compound, system, functional, remark, result
"In-Ga-Zn oxide (amorphous, 2:1:2 metal atomic ratio)", "Ga atom (neighbours O at 1.82, 1.82, 1.90 and 1.95 Å; nearest metal Ga at 2.79 Å; 1.64 Å from the defect) at an O vacancy (charge +2; the missing O was bonded to 2 In, 1 Ga and 1 Zn; nearest metals Ga at 1.6 Å, Zn at 1.9 Å, In at 2.5 Å, In at 2.7 Å and In at 3.3 Å)", r2SCAN, "not checked against measurements; a learned potential made the glass; includes a lasting rearrangement of the glass; without the cell's charged background, about 0.2 eV higher per unit of positive charge; with the core hole its sign may differ", "Ga 1s binding energy shift without final-state effects, relative to the Ga average in the defect-free film 0.56 eV; ΔEB(Ga 1s, initial state) with respect to the same site in the defect-free cell 0.84 eV"
"hydrogen interstitial defect in a-In-Hf-O, In/Hf = 5/1", -, DD-PBE0, a learned potential made the glass; leaves out levels buried in the valence band, "site-to-site standard deviation of the filled Kohn-Sham H level, q = -1 0.17 eV"
bare anatase TiO2(101), "reaction MeOH → OMe* + H* (dissociative adsorption), 1.16 nm² cell", r²SCAN+rVV10, -, ZPE correction to the activation energy relative to the adsorbed state -0.16 eV; change in zero-point energy from the separated reactants to the transition state -0.09 eV; ΔZPE_ads (pre-reaction state) 0.07 eV; zero-point-energy change from the separated reactants to the product 0.00 eV
"SiIOCH(CH3)2_ad → SiOCH(CH3)2_ad + I_ad on TiSi2(021) (C49 phase, Si termination, axes b > c > a)", -, r²SCAN+rVV10//rev-vdW-DF2, "the same calculation in rev-vdW-DF2 missed its lab check; the surface itself rearranges; no saddle, as the path falls straight to the products", energy barrier of the proposed pathway from the adsorbed reactant 0.07 eV
the reaction Ni(Me-amd)2* → Ni(Me-amd)* + Me-amd* on Al/Ni-terminated NiAl(110) precovered with 1.8 CH3CH(CH2)CH3 per nm², "1.64 nm² cell, Me-amd: N,N'-dimethylacetamidinate", RPBE//rev-vdW-DF2, it binds differently on the clean surface, "ETS(covered) − ETS(clean), both relative to the gas phase 0.44 eV"
gas-phase abstraction Cu(P(CH3)3)(acac) + OH → Cu(P(CH2)(CH3)2)(acac) + H2O, acac: acetylacetonate, PBE0-D3(BJ)//ωB97X-D3(BJ), the same calculation in ωB97M-V missed its lab check on activation energies; the saddle lies below the separated products, "enthalpy of activation at 298 K (doublet pathway, from separated reactants) -80.0 kJ mol⁻¹"
six-coordinate site of α-AlF3(01-12), "reaction Al(THF)* + THF(g) → Al(THF)2* at a top Al atom (originally bonded to 6 F), 1.92 nm² cell", RPBE//r²SCAN+rVV10, not checked against measurements; a state may be metastable, ligand-uptake reaction energy 0.17 eV
amorphous indium zinc oxide with an atomic In:Zn ratio of 1:5, "O atom (bonded to 1 In and 4 Zn; 2.87 Å from the defect) at interstitial H (charge +1; as a hydroxyl; nearest metals Zn at 2.2 Å, Zn at 2.3 Å, Zn at 2.5 Å, Zn at 2.8 Å and Zn at 2.9 Å)", r2SCAN, "not checked against measurements; a learned potential made the glass; without the cell's charged background, about 0.2 eV higher per unit of positive charge; with the core hole its sign may differ", "O 1s binding energy shift without final-state effects, relative to the O average in the defect-free film -0.57 eV; ΔEB(O 1s, initial state) with respect to the same site in the defect-free cell 0.11 eV"
amorphous gallium zinc oxide with an atomic Ga:Zn ratio of 1:2, "Ga atom (bonded to 4 O; 3.94 Å from the defect) at interstitial H (charge +1; as a hydroxyl; nearest metals Ga at 2.4 Å, Zn at 2.5 Å, Zn at 2.5 Å, Zn at 2.7 Å and Zn at 2.7 Å)", LAK on r²SCAN geometries, such values missed their lab check; a learned potential made the glass; includes a lasting rearrangement of the glass, C_Q (e²qQ/h) of ⁷¹Ga 16.6 MHz
reaction Al(CH3CH(CH2)CH3)Br2* → Al(CH3CH(CH2)CH3)Br* + Br* on Al-terminated D023-ZrAl3(110), -, rev-vdW-DF2, this method puts whole depositions too far uphill, ΔE of reaction with adsorbates at infinite separation -0.10 eV
amorphous In-Ga-Zn oxide (In:Ga:Zn = 4:1:1), "In atom (bonded to 6 O; to 5 O without the defect; 2.97 Å from the defect) at interstitial H (charge +1; as a hydroxyl; nearest metals Ga at 2.7 Å, Ga at 2.7 Å, In at 2.8 Å, In at 2.8 Å and In at 3.0 Å)", LAK on r²SCAN geometries, "such values missed their lab check, which had only other elements; a learned potential made the glass", QCC C_Q for In-115 -208 MHz
"HfS2:Ta (space group P-3m1) with Ta substituting 11.1% of Hf, [Ta_Hf] = 1.7×10²¹ cm⁻³", "bulk layered crystal, periodic array of neutral dopants, at the undoped r2SCAN+rVV10 lattice", r²SCAN+rVV10, not checked against measurements, "average linear lattice strain if the cell were allowed to relax -0.505 %; (c − c₀)/c₀ expected on cell optimisation 0.073 %; relative change in lattice parameter perpendicular to c at zero stress -0.793 %; ratio of linear lattice strain to dopant concentration, ε/N -3.05 Å^3; theoretical ΔEg from dopant-induced strain only -0.051 eV"
amorphous indium gallium oxide with an atomic In:Ga ratio of 1:5, "Ga atom (bonded to 4 O; 3.45 Å from the defect) at an O vacancy holding one H (charge -1; as H on metal; the missing O was bonded to 3 Ga; nearest metals Ga at 1.8 Å, Ga at 1.8 Å, Ga at 2.6 Å, Ga at 3.4 Å and Ga at 3.5 Å)", r2SCAN, "not checked against measurements; a learned potential made the glass; metals trap two of the electrons, and in HSE06 such forms are almost never as stable as charge +1; includes a lasting rearrangement of the glass; without the cell's charged background, about 0.2 eV higher per unit of positive charge; with the core hole its sign may differ", "Ga 1s binding energy shift without final-state effects, relative to the Ga average in the defect-free film -0.25 eV; ΔEB(Ga 1s, initial state) with respect to the same site in the defect-free cell -0.23 eV"
CH3 on EtCp-precovered Rh(111) (1.9 EtCp/nm²), 1.57 nm² cell, RPBE//rev-vdW-DF2, the same calculation in rev-vdW-DF2 missed its lab check on clean surfaces; the clean surface's cell may differ in width, "change in adsorbate binding energy from the clean surface (positive = weakened, negative = strengthened) 0.14 eV"
TS of the ligand exchange TaF5(g) + In(CH3)3(g) → Ta(CH3)F4(g) + In(CH3)2F(g), "singlet path, step 2 of 2", ωB97X-D3(BJ), -, magnitude of the imaginary vibrational frequency 81 cm-1; Hirshfeld charge of the first reactant fragment -0.30 e
excess K atom in non-crystalline Ti35Al15N50, "relaxed from the largest voids, mean over sites", RPBE on r²SCAN geometries, not checked against measurements; a learned potential made the glass, E_sol vs. bulk K 2.49 eV